Compound; System; Functional; Remark; Trap charge state in equilibrium with EF at Ev of 4H-SiC [e]; q(EF = EC), 4H-SiC [e]
Si vacancy with added H near the interface of SiO2 on 4H-SiC(11-20); interface 1, 2.3 Å inside the 4H-SiC; r2SCAN meta-GGA; "one site in one model; shallow levels aren't counted; the passivant doesn't stay bonded at the defect; the defect moves or rebonds away from this site; its rebonding leaves an atom further out short of a bond; its depth differs with its charge"; 2; -2